Compound, Space group, System, Functional, Remark, Result
As1 Ga1, P4_2/mnm, +1.2% biaxial strain in the (001) plane, GFN1-xTB (tight binding), -, lowest optical-branch frequency at the BZ center (negative for an imaginary mode) 22.95 1/cm
Ag1 Ge1 Sb1, P6_3mc, -, MACE-MPA-0 (machine-learned potential), -, lowest optical-branch frequency at the BZ center (negative for an imaginary mode) 28.44 1/cm
Ag1 Rh1 Ti4, P4/mmm, -, MACE-MPA-0 (machine-learned potential), -, lowest optical-branch frequency at the BZ center (negative for an imaginary mode) 88.49 1/cm
Fe1 Hf2 Li1 O6, R3, on the lattice of LiFeTi2O6, r2SCAN meta-GGA, -, lowest optical-branch frequency at the BZ center (negative for an imaginary mode) 136.8 1/cm
Mo3 S5 Se1, R3, on the lattice of Zr3S5Se, rVV10, -, lowest optical-branch frequency at the BZ center (negative for an imaginary mode) -37.62 1/cm
Ca1 O6 Sr1 Ti2, Imm2, -, HSE06 hybrid DFT, -, lowest optical-branch frequency at the BZ center (negative for an imaginary mode) -80.69 1/cm
KCuAl2Se4, I-4, -, DFT (PBEsol), -, lowest optical-branch frequency at the BZ center (negative for an imaginary mode) 35.82 1/cm
Mg1 S2 Zn1, P-4m2, -, DFT (PBEsol), -, lowest optical-branch frequency at the BZ center (negative for an imaginary mode) 99.65 1/cm; mean high-frequency relative permittivity 5.049; directionally averaged long-wavelength refractive index 2.247; optical anisotropy Δn (ne − no) -0.034
Al4 As4 Ga1 Sb1, Imm2, -, DFT (PBEsol), -, lowest optical-branch frequency at the BZ center (negative for an imaginary mode) 54.20 1/cm
Cd1 Hg5 Te6, P3m1, -1.6% uniaxial strain along [0001], r2SCAN meta-GGA, -, lowest optical-branch frequency at the BZ center (negative for an imaginary mode) 14.40 1/cm
Al1 Ga1 Pt5, P4/mmm, -, DFT (PBEsol), -, lowest optical-branch frequency at the BZ center (negative for an imaginary mode) 63.83 1/cm
Fe1 Ge1 Ni2, Fm-3m, -, DFT (PBEsol), -, lowest optical-branch frequency at the BZ center (negative for an imaginary mode) 149.7 1/cm
wolframite-type NiMoO4, -, "+2.4% uniaxial strain along [100], other dimensions held", HSE06 hybrid DFT, not the ground state, lowest optical-branch frequency at the BZ center (negative for an imaginary mode) 90.87 1/cm
S3 Se3 Ti1 Zr2, P3m1, -, rVV10, -, lowest optical-branch frequency at the BZ center (negative for an imaginary mode) -76.27 1/cm
Cu2 Ge1 S3 Te1 Zn1, Cm, +3% shear strain between [001] and [010], DFT (PBEsol), -, lowest optical-branch frequency at the BZ center (negative for an imaginary mode) 67.08 1/cm
Cl1 H1 Na2 O1, P2_1/m, -, DFT (PBEsol), -, lowest optical-branch frequency at the BZ center (negative for an imaginary mode) 66.26 1/cm; mean high-frequency relative permittivity 2.516; directionally averaged long-wavelength refractive index 1.586
AuAgCl6, P312, +3.38% shear strain between [0001] and [1-100], r2SCAN meta-GGA, -, lowest optical-branch frequency at the BZ center (negative for an imaginary mode) 46.75 1/cm
Cl1 Ga1 Se1, P2_1/m, on the lattice of GaSCl, r2SCAN+D3(BJ), -, lowest optical-branch frequency at the BZ center (negative for an imaginary mode) 66.13 1/cm
half-Heusler MgPtSb, -, -0.5% biaxial strain in the (110) plane, DFT (PBEsol), -, lowest optical-branch frequency at the BZ center (negative for an imaginary mode) 137.0 1/cm
P2 S1 Te2, R-3m, -, HSE06+D3(BJ), -, lowest optical-branch frequency at the BZ center (negative for an imaginary mode) -30.49 1/cm
Ag1 Pd1 Sc1, I4mm, -, PET-OMat-S (machine-learned potential), -, lowest optical-branch frequency at the BZ center (negative for an imaginary mode) 114.2 1/cm
Al1 Cu2 Ru1, F-43m, -, DFT-LDA, -, lowest optical-branch frequency at the BZ center (negative for an imaginary mode) 184.2 1/cm
Al2 B2 Ga1 N5, Cm, +5.4% shear strain between [001] and [010], HSE06 hybrid DFT, -, lowest optical-branch frequency at the BZ center (negative for an imaginary mode) 181.0 1/cm
Cd1 Li2 S4 Sn1, I-42m, -, r2SCAN meta-GGA, -, lowest optical-branch frequency at the BZ center (negative for an imaginary mode) 72.53 1/cm
RuPt2Cd, P4/mmm, -, DFT (PBEsol), -, lowest optical-branch frequency at the BZ center (negative for an imaginary mode) 80.12 1/cm; basal-plane resistivity due to electron-phonon scattering at 300 K 13.48 micro-ohm cm; phonon resistivity ρph parallel to c at T = 300 K 36.14 micro-ohm cm; electron-phonon mass enhancement parameter λ 0.331; mean free path of electrons at 300 K 6.942 nm
As2 Ca2 Sr1, P-3m1, +2.4% biaxial strain in the (0001) plane, r2SCAN+D3(BJ)-ATM, -, lowest optical-branch frequency at the BZ center (negative for an imaginary mode) 100.7 1/cm; mean high-frequency relative permittivity 6.584; directionally averaged long-wavelength refractive index 2.566; optical anisotropy Δn (ne − no) 0.093
Br3 F1 H1 Li5, Cm, -, HSE06 hybrid DFT, -, lowest optical-branch frequency at the BZ center (negative for an imaginary mode) -360.0 1/cm
Br2 I1 Nb1 O1, C2, -, HSE06+D3(BJ), -, lowest optical-branch frequency at the BZ center (negative for an imaginary mode) 38.34 1/cm
Cu2 In1 Mg3, P4/mmm, -, HSE06 hybrid DFT, -, lowest optical-branch frequency at the BZ center (negative for an imaginary mode) 66.51 1/cm
Lu2Mn3NiGe4, C222, -, MACE-MPA-0 (machine-learned potential), -, lowest optical-branch frequency at the BZ center (negative for an imaginary mode) 62.66 1/cm
Ca6S5, C2/m, -, PET-MAD-S 1.6+D3(BJ) (machine-learned potential), -, lowest optical-branch frequency at the BZ center (negative for an imaginary mode) 136.5 1/cm; Tr(κL)/3 at 300 K 10.30 W/(m·K); average κL at 300 K (isotopically pure) 10.58 W/(m·K)
Ba1 H3 I1 Sr1, C2/m, -, PET-OMat-S (machine-learned potential), -, lowest optical-branch frequency at the BZ center (negative for an imaginary mode) 48.82 1/cm